Task: estimate the r2SCAN result for Ti8C4N3 [C2/m].
Answer: second-largest principal plasma energy ħω_p as a fraction of the largest 0.93, planar-surface α_s 48 %, visible light transmission (VLT) at 10 nm film thickness 34 %, negative of the ratio of the real to the imaginary part of the permittivity at 633 nm 0.00, optical reflectance for 633 nm light 48 % and reflectance contrast between polarisations at 633 nm 9 points

Task: estimate the r2SCAN result for Ta2GeC [P63/mmc].
Answer: calculated E_g 0.00 eV